Calculated properties

According to r²SCAN on HSE06 geometries, a substitutional Nb dopant in diamond cubic silicon (space group No. 227) (charge 0, spin 1/2, about D2d symmetry, nucleus: Si with 4 Si at 2.35 to 2.36 Å, 4.5 Å from the atom with the most spin, mean of 4 alike) has a net spin on the atom (in its Voronoi cell) of 0.003 electrons.